First-principles data

| crystal | space group | theory | computed band gap [eV] |
|---|---|---|---|
| SrPtO$_{3}$ | No. 148 | HSE06 hybrid DFT | 3.07 |